Calculated properties

An F atom (bonded to W; one of 4 alike) of intact adsorbed WF6 on bare, unpassivated amorphous Al2O3 (coverage 0.90 per nm²) was studied in HSE06 ΔSCF on r2SCAN+rVV10 geometries (remark: its lab check passed, but had no case like this; one small patch, and a learned potential made the glass; partly dissociated, with a bond stretched by over 18%; at best metastable, as a reacted form is lower; less sure, as electrons probably drifted into a level that the hole pulls down), where its core-level F 1s binding energy (from the vacuum level of the adsorbate-free surface, calibrated to one measured line) equals 691.77 eV.
Vanadium (V, which isn't a vacancy) on C's site in Si2CN4 (Aea2) was studied in r2SCAN with HSE06 band edges (remark: this method missed its lab check on levels), where its zero phonon line (electron capture at charge +1) equals 3.29 eV, its relaxation energy (electron capture at charge +1) equals 0.87 eV, its mean phonon energy (electron capture at charge +1) equals 100 meV, its classical barrier to nonradiative capture (electron capture at charge +1) equals 1.67 eV and its emission width at 300 K (electron capture at charge +1) equals 0.71 eV.
Rh(EtCp)(cod) adsorbed on Rh(111) precovered with 5.7 CO per nm² (1.57 nm² cell, cod: 1,5-cyclooctadiene) was studied in rev-vdW-DF2, where its shortest bond from adsorbate C to surface Rh equals 2.21 Å, its longest C-C bond length within the adsorbate equals 1.54 Å and its longest Rh-C bond length within the adsorbate equals 2.45 Å.
Within HSE06 on r2SCAN geometries, an In atom (bonded to 5 O; 3.84 Å from the defect) at interstitial H (charge +1; as a hydroxyl; nearest metals Zn at 2.4 Å, In at 2.5 Å, Zn at 2.5 Å, In at 2.6 Å and Zn at 3.0 Å) in amorphous In-Zn oxide (In:Zn = 1:3) (remark: such values missed their lab check, which had only other elements; a learned potential made the glass) is found to have a quadrupole coupling C_Q of ¹¹⁵In of -247 MHz.
Within PBEsol on r2SCAN+rVV10 geometries, a substrate-free (10-10) slab of 4 cation planes cut from hexagonal La2O3 (space group P-3m1) (indexed on a 3.9 × 3.9 × 6.1 Å cell, 2×1 cell, with 5 H2O taken up on each face per 48 Å² cell) (remark: not checked against measurements) is found to have an energy relative to the bulk hexagonal (P-3m1) phase and free H2O at 0 K of -360.5 meV per cation.
Within rev-vdW-DF2, the band of the rock of CH3 bonded to C (mixed with the C-C stretch of CH3 bonded to C; the 3rd highest in wavenumber of 4 such; 4 modes per cell) at the reacting site after the step N-H* + Mo(NtBu)2(NMe2)2 → N-Mo(NtBu)2(NMe2)* + HNMe2 on β-Si3N4(0001) with NH2 and NH coverages of 6.0 and 6.0 nm⁻² (1.5 nm² cell) (remark: such values missed their lab check in r2SCAN+rVV10; the product may have lower forms) is found to have a harmonic wavenumber (intensity-weighted mean) of 898 cm-1.
Within HSE06 on r2SCAN geometries, a Ga atom (bonded to 4 O; to 5 O without the defect; 3.56 Å from the defect) at an O vacancy (charge 0; the missing O was bonded to 1 In and 2 Ga; nearest metals In at 1.4 Å, Ga at 1.5 Å, Ga at 2.5 Å, In at 3.4 Å and Ga at 3.6 Å) in indium gallium oxide (amorphous, 1 In per 5 Ga) (remark: such values missed their lab check; a learned potential made the glass; the sign means little, as η is near 1) is found to have a quadrupole coupling C_Q of ⁷¹Ga of 12.1 MHz.
A Ga atom (bonded to 4 O at 1.79 to 1.87 Å) in a-InGaZnO (In:Ga:Zn = 5:1:3) (defect-free, quenched sample 5) was studied in LAK on r2SCAN geometries (remark: such values missed their lab check; a learned potential made the glass), where its quadrupole coupling C_Q of ⁷¹Ga equals 7.9 MHz.
Within RPBE ΔSCF on r2SCAN+rVV10 geometries, a surface Ni atom (bonded to 5 Si, and to Ti of the adsorbate; 0.1 Å below the adsorbate-free surface's top heavy atom) beside reacted TiBr4 (split into Br3Ti (on Ni and Si) and Br (on Si)) on clean NiSi(010) surface (indexed in Pnma with b as the shortest axis) (coverage 0.89 per nm²) (remark: its lab check passed, but had no case like this; the thin slab distorts; the surface is metastable, as it has a lower form; other products may be lower) is found to have a core-level Ni 2p3/2 binding-energy shift (relative to the substrate's own line) of -0.29 eV.
a near-interface H interstitial at coherently strained Al0.25Ga0.75As on GaAs(001) (7.0 Å into the GaAs from interface 2, bonded to 1 As + 1 Ga at charge +1, bonded to 1 Ga at charge -1) was studied in HSE06 (remark: one site in one model), where its net spin moment (charge state +1) equals 0.00 μB, its length of the H atom's shortest bond, to As (charge state +1) equals 1.527 Å and its intrinsic atomic orbital (IAO) charge of the H atom (charge state +1) equals -0.05 e.
The band of the Si-O stretch of O bonded to Ga and Si (mixed with the Ga-O stretch of O bonded to Ga and Si; one mode per cell) at the reacting site after the step O-H* + SiH3(NiPr2) → O-SiH3* + HNiPr2 on amorphous InGaZnO4 with 6.9 OH/nm² (1.2 nm² cell) was studied in r2SCAN+rVV10 (remark: not checked against measurements; one small patch, and a learned potential made the glass; the product may have lower forms), where its infrared intensity (per cell, field normal to the surface) equals 26 km/mol.
Au on In's site in InAl7N8 (Cm) (an ordered alloy) was studied in DD-RSH-CAM (remark: spin-orbit coupling matters here, and is left out; less sure for a partly filled d or f shell; a charge may not be stable), where its transition level above valence band (+2/+1) equals 0.20 eV and its transition level below conduction band (+2/+1) equals 5.02 eV.
hexafluorobutadiene (C4F6) adsorbate on a pristine Al(111) surface (coverage 0.91 per nm², intact) was studied in r2SCAN+rVV10 (remark: at best metastable, as a reacted form is lower in r2SCAN+rVV10), where its work function change on adsorption equals 0.93 eV.
the reaction Si2H6* → 2 SiH3* on Si-terminated Mo3Si(110) precovered with 5.9 I per nm² (1.35 nm² cell) was studied in optB88-vdW//rev-vdW-DF2 (remark: the same calculation in rev-vdW-DF2 missed its lab check on clean surfaces' barriers; the layer rearranges into a higher form than its reference, and a lower one may exist; it binds differently on the clean surface; the clean surface's value is doubtful), where its energy of the transition state less that on the clean surface, both relative to the gas equals 3.04 eV.
a slab of hexagonal wurtzite Ga0.67Sc0.33N(0001) in contact on both sides with the B-terminated surface of short-circuited ZrB2(0001) electrodes (8 cation planes thick, ordered alloy with zigzag chains of the rarer cation, AlB2-type ZrB2 strained to fit the film, abrupt single-domain model) was studied in r2SCAN+rVV10 (remark: not checked against measurements), where its out-of-plane zero-field polarization of the structure in the film's middle (counted from the layered hexagonal structure) equals 119.0 μC/cm², its electric displacement field in the film's middle equals 122.0 μC/cm², its out-of-plane strain in the film's middle (relative to the bulk at the same in-plane lattice) equals 0.3 % and its mean out-of-plane polar cation-anion offset in the bulk equals 0.58 Å.
Within rev-vdW-DF2, the SiF4/HfSi(210) adsorption system (Si-terminated surface, crystal axes chosen so that b < c < a) is found to have a shortest bond from adsorbate F to surface Hf of 2.51 Å and a longest F-Si bond length within the adsorbate of 1.60 Å.